First-principles data

Crystal & Symmetry & Theory & Result \\
\hline
C2H4N12 & P21/c & r2SCAN+rVV10 & electron DOS effective mass 11 m_e; N_c at room temperature 8.8e+20 cm^-3; energy separation to the next conduction band 0.00 eV; hole effective mass 19 m_e; hole DOS effective mass 22 m_e; valence band effective density of states N_v at room temperature 2.6e+21 cm^-3 \\
C16H14 & P21, No. 4 & r2SCAN+rVV10 & electron DOS effective mass 5.6 m_e; N_c at room temperature 3.3e+20 cm^-3; energy separation to the next conduction band 0.00 eV; hole effective mass 4.8 m_e; hole DOS effective mass 7.9 m_e; valence band effective density of states N_v at room temperature 5.6e+20 cm^-3 \\
I7PoTa3 & P3m1, No. 156 & r2SCAN+rVV10 & electron DOS effective mass 1.2 m_e; N_c at room temperature 3.4e+19 cm^-3; energy separation to the next conduction band 1.09 eV; hole effective mass 4.2 m_e; hole DOS effective mass 6.8 m_e; valence band effective density of states N_v at room temperature 4.4e+20 cm^-3 \\
KO2Pr & R-3m, No. 166 & r²SCAN & electron DOS effective mass 1.6 m_e; N_c at room temperature 4.9e+19 cm^-3; energy separation to the next conduction band 2.15 eV; hole effective mass 2.8 m_e; hole DOS effective mass 8.1 m_e; valence band effective density of states N_v at room temperature 5.8e+20 cm^-3 \\
C14H12ClIN2O3 & P-1 & r2SCAN+rVV10 & electron DOS effective mass 4.9 m_e; N_c at room temperature 2.7e+20 cm^-3; energy separation to the next conduction band 0.00 eV; hole effective mass 8.3 m_e; hole DOS effective mass 5.2 m_e; valence band effective density of states N_v at room temperature 3e+20 cm^-3 \\
Ba2MnS5Sc & Cmc21, No. 36 & r2SCAN+rVV10 & electron DOS effective mass 3.9 m_e; N_c at room temperature 2e+20 cm^-3; gap to the next-higher conduction band in the same spin channel 0.05 eV; hole effective mass 4.7 m_e; hole DOS effective mass 5.4 m_e; valence band effective density of states N_v at room temperature 3.1e+20 cm^-3 \\
Mg2ZrS4 & Cmcm & r²SCAN & electron DOS effective mass 0.41 m_e; N_c at room temperature 6.5e+18 cm^-3; energy separation to the next conduction band 0.48 eV; hole effective mass 0.88 m_e; hole DOS effective mass 1.7 m_e; valence band effective density of states N_v at room temperature 5.6e+19 cm^-3 \\
C12H12N2O2 & C2/c & r2SCAN+rVV10 & electron DOS effective mass 11 m_e; N_c at room temperature 9e+20 cm^-3; energy separation to the next conduction band 0.00 eV; hole effective mass 8.7 m_e; hole DOS effective mass 12 m_e; valence band effective density of states N_v at room temperature 1e+21 cm^-3 \\